Simulation summary

Within r²SCAN+rVV10, a shorted VN/BaTiO$_{3}$/VN ferroelectric capacitor (tetragonal P4mm film, all layers (001)-oriented) (16 cation planes thick, ending in TiO2 below and BaO above, rock-salt VN strained to fit the film, abrupt single-domain model, polarized toward the top interface, planes counted from the interface that the polarization points away from) (remark: not checked against measurements) is found to have an out-of-plane polar displacement of cations relative to anions in cation layer 7 of 0.15 Å, an out-of-plane polar displacement of cations relative to anions in cation layer 8 of 0.13 Å, an out-of-plane polar displacement of cations relative to anions in cation layer 9 of 0.14 Å, an out-of-plane polar displacement of cations relative to anions in cation layer 10 of 0.13 Å, an out-of-plane polar displacement of cations relative to anions in cation layer 11 of 0.14 Å and an out-of-plane polar displacement of cations relative to anions in cation layer 12 of 0.12 Å.

a dangling bond on a Si atom back-bonded to three Si, near the interface between SiO$_{2}$ and Si-strained Si$_{0.75}$Ge$_{0.25}$(001) (0.8 Å into the Si0.75Ge0.25 from interface 2, total charge 0, reaction: Si• + HF → Si-F + H) was studied in HISS (remark: one path at one site in one model; not checked against measurements), where its reaction energy from isolated reactants to isolated products equals 0.34 eV.

Within optB88-vdW on rev-vdW-DF2 geometries, an ordered monolayer of the sulfonic acid C10H5F17O3S (R-SO3H → RSO3* + H*, R = 1H,1H,2H,2H-perfluorodecyl, H* on a surface anion) on pristine α-Al$_{2}$O$_{3}$(1$\bar{1}$02) (remark: this kind of calculation missed its lab check) is found to have a grafting density giving the lowest per-molecule energy (of 2.05, 2.74 and 3.08) of 2.74 molecules/nm².

The reaction H2O(g) → OH* + H* (dissociative adsorption; OH goes to the Sn atom and H to the Ge atom) at neighbouring atoms of two dimers in one row (bare Ge and bare Sn) on clean Ge(001) 2×1 (in-plane supercell area 2.56 nm²) was studied in HSE06-D3(BJ)//r²SCAN+rVV10 (remark: not checked against measurements), where its E$_{ads}$ of the unreacted molecule (negative = bound) equals -0.60 eV and its energy change on going from the separated reactants to the product equals -0.55 eV.

Within harmonic transition-state theory on rev-vdW-DF2, MoOCl$_{4}$* → MoOCl$_{3}$* + Cl* on Mo(110) with 8.0 × 10¹⁴ Cl atoms/cm² present beforehand (slab cell with a surface area of 1.12 nm²) (remark: this method missed its lab check on clean surfaces' barriers; the layer rearranges into a higher form than its reference, and a lower one may exist; only an estimate, as no saddle converged) is found to have a lg(k$_{rev}$/s⁻¹) at 300 °C, site-normalised, unit coverages of 10.1.

thermal ALD cycle Ru(CO)$_{5}$/purge/NH$_{3}$/purge/H$_{2}$/purge for Ru growth on Ru(0001) (doses: 10 Pa for 2 s then 100 Pa for 10 s then 100 Pa for 10 s, with 5 s purges) was studied in a mean-field microkinetic model on r²SCAN+rVV10//rev-vdW-DF2 (worse than guessing on published processes) (remark: this model missed its lab check; the model has no sink for the precursor's carbon, so any that stays limits growth; near this end, growth that counts as self-limited may still rise with the dose), where its ALD window start temperature (temperature scan 50 to 400 °C) equals 125 °C.

Within ωB97M-V//ωB97X-D3(BJ), gaseous BH(tBu)2 (name: bis(tert-butyl)borane) is found to have a C 2p character of the orbital vacated on vertical ionization of 60 %, a B 2p character of the orbital vacated on vertical ionization of 19 %, a H 1s character of the orbital vacated on vertical ionization of 17 % and an rms radius of the orbital vacated by ionization without geometry relaxation of 2.2 Å.

A Si atom (bonded to 3 H and Si; 1.5 Å above the adsorbate-free surface's top heavy atom) of intact adsorbed Si2H6 on HfO$_{2}$($\bar{1}$11) (monoclinic, fluorinated, F coverage 18.3 nm⁻²) (coverage = 0.76/nm2) was studied in HSE06 ΔSCF on r²SCAN+rVV10 geometries (remark: its lab check passed, but had no case like this; the surface is metastable, as it has a lower form), where its Si 2p3/2 binding energy (referenced to the vacuum level of the adsorbate-free surface, calibrated to one measured line) equals 106.70 eV.

Within rev-vdW-DF2 with spin-orbit coupling, a parallel bilayer of CdI2-type ZnBr2 on SnSe2 in AbC BcA stacking (sites lettered from the bottom, anions in capitals, strained to a common lattice) (remark: not checked against measurements) is found to have an energy of the valence band top at the Gamma point measured from the vacuum level above of -5.886 eV, a fraction of the VBM probability density in layer 1 from the bottom of 100 %, a fraction of the VBM probability density in layer 2 from the bottom of 0.00 %, a conduction band edge at M with respect to the vacuum level above the slab of -5.327 eV, a layer 1 character of the conduction-band minimum (bottom layer = 1) of 98 % and a layer 2 character of the conduction-band minimum (bottom layer = 1) of 2 %.

Within ωB97X-D3(BJ), the gas-phase ligand exchange SiH2(CH3)2 + AlH3 → SiH3CH3 + AlH2(CH3) is found to have a Δ‡S at 298 K and 1 bar (singlet PES, referenced to separated reactants) of -149.2 J/(mol K) and a zero-point energy of the singlet transition state relative to the separated reactants of 13.1 kJ mol⁻¹.

A Zn atom (bonded to 4 O; 3.75 Å from the defect) at an O vacancy (charge 0; the missing O was bonded to 4 Zn; nearest metals Zn at 1.3 Å, Zn at 1.7 Å, Zn at 1.8 Å, Zn at 2.9 Å and Zn at 3.5 Å) in amorphous Ga-Zn oxide (Ga:Zn = 1:5) was studied in HSE06 on r²SCAN geometries (remark: such values missed their lab check; a learned potential made the glass; the sign means little, as η is near 1), where its ⁶⁷Zn quadrupole coupling C_Q (eQV_zz/h) equals 20.6 MHz.

The ligand transfer F* + Si(CH3)3(NMe2) → NMe2* + SiF(CH3)3, which hands NMe2 to a top Al atom (originally bonded to 6 F) on α-AlF3(01-12) at its sixfold site (1.92 nm² cell) was studied in ωB97M-V//r²SCAN+rVV10 (remark: r2SCAN+rVV10 missed its lab check on barriers; a higher saddle may lie on the way; the barrier may be largely the molecule's release from another site), where its ΔE‡ relative to the adsorbed state equals 1.08 eV, its transition-state energy vs. reactants at infinite separation equals -0.48 eV, its reverse barrier from the adsorbed products equals 0.88 eV and its maximum energy climb along the path through desorption, from any state to a later one equals 1.84 eV.